DFT results

r2SCAN+U gives rhombohedral cobalt manganese oxide (Co3Mn5O12) [R3, rhombohedral] an average volume per atom of 9.9 Å3/atom. r2SCAN+rVV10 gives orthorhombic BiLuO2Cl2 [Amm2, orthorhombic] an average volume per atom of 19.6 Å3/atom.